HfAl in Cmcm, 0.2 at.% excess Al by r²SCAN + transition-state theory with r²SCAN vibrations (remark: this method missed its lab check on diffusion in compounds; a lower path may exist) => Arrhenius activation energy at 300 °C of the net-transport (not tracer) diffusivity of Al (along a) 2.92 eV, log10 of the net-transport (not tracer) diffusivity of Al in cm²/s at 100 °C (along a) -41.6, log10 of the net-transport (not tracer) diffusivity of Al in cm²/s at 300 °C (along a) -27.8, log10 of the net-transport (not tracer) diffusivity of Al in cm²/s at 400 °C (along a) -24.0, prefactor of the net-transport (not tracer) diffusivity of Al (along a) 0.008 cm²/s, activation volume of the net-transport (not tracer) diffusivity of Al (along a) 0.11 atomic volumes
ZrAl in Cmcm, 0.2 at.% excess Al by r²SCAN + transition-state theory with r²SCAN vibrations (remark: this method missed its lab check on diffusion in compounds; a lower path may exist) => Arrhenius activation energy at 300 °C of the net-transport (not tracer) diffusivity of Al (along c) 3.41 eV, log10 of the net-transport (not tracer) diffusivity of Al in cm²/s at 100 °C (along c) -47.8, log10 of the net-transport (not tracer) diffusivity of Al in cm²/s at 300 °C (along c) -31.8, log10 of the net-transport (not tracer) diffusivity of Al in cm²/s at 400 °C (along c) -27.3, prefactor of the net-transport (not tracer) diffusivity of Al (along c) 0.02 cm²/s, activation volume of the net-transport (not tracer) diffusivity of Al (along c) 0.18 atomic volumes
Cu3Al in Pmmn, orthorhombic, 0.2 at.% excess Cu, with the a axis shorter than b by RPBE + transition-state theory with r²SCAN vibrations (remark: the same calculation in r2SCAN missed its lab check on diffusion in compounds; leaves out a mechanism that could be faster; a lower path may exist) => Arrhenius activation energy at 300 °C of the net-transport (not tracer) diffusivity of Al (along b) 2.11 eV, log10 of the net-transport (not tracer) diffusivity of Al in cm²/s at 100 °C (along b) -27.5, log10 of the net-transport (not tracer) diffusivity of Al in cm²/s at 300 °C (along b) -18.1, log10 of the net-transport (not tracer) diffusivity of Al in cm²/s at 400 °C (along b) -15.4